G0W0@ωB97X-D3(BJ)//ωB97X-D3(BJ) predicts that gaseous AsH2(tBu) (name: (tert-butyl)arsine) (remark: not checked against measurements) has a vertical ionization energy from occupied level 10 (counted from the HOMO, degenerate levels as one) of 20.2 eV, a vertical ionization energy from occupied level 11 (counted from the HOMO, degenerate levels as one) of 22.5 eV and a vertical ionization energy from occupied level 12 (counted from the HOMO, degenerate levels as one) of 25.6 eV.
G0W0@ωB97X-D3(BJ)//ωB97X-D3(BJ) predicts that gaseous SiH2Et2 (name: diethylsilane) (remark: not checked against measurements) has a vertical ionization energy from occupied level 10 (counted from the HOMO, degenerate levels as one) of 20.5 eV and a vertical ionization energy from occupied level 11 (counted from the HOMO, degenerate levels as one) of 24.2 eV.